HSE06+BSE gives Li2SiO3 [Cc] a binding energy E_b of the lowest-energy direct exciton of 1.291 eV, a spectral position of the lowest-energy bright exciton of 5.985 eV and a refractive index at 589 nm including excitonic effects of 1.678. In experiments on Li2SiO3 (amorphous), the refractive index is 1.559 (at 589 nm, glass).

PBEsol gives Be₄Se₃S [Amm2, #38] an E_f of -0.81 eV atom⁻¹.

PET-OMat-S (machine-learned potential) gives half-Heusler PtTiGe [F4̄3m, #216] (at p = 3 GPa) a volume per atom of 17.6 Å^3/atom.

r2SCAN+D4 predicts that GaAs [P4₂/mnm, #136] ((001)-plane biaxial strain: +3.6%, cell clamped out of plane) has a calculated minimum direct energy gap of 0.495 eV. Experiment gives unstrained GaAs (zincblende, F-43m) a band gap of 1.43 eV.